First-principles data

With PET-MAD-S 1.6 (machine-learned potential), we obtain for CsHgInCl6 (No. 149) a lowest ω_opt(Γ) (< 0 if imaginary) of 34.60 cm-1.

Calculations on Ta5Mo (No. 164) with EAM (force field) yield a C44 of 67.97 GPa, a ν (Hill average) of 0.335, a longitudinal wave velocity of the polycrystalline aggregate of 4.379 km s⁻¹, a speed of sound (shear waves, polycrystal) of 2.181 km s⁻¹ and a Debye characteristic temperature from elastic data of 280.4 K.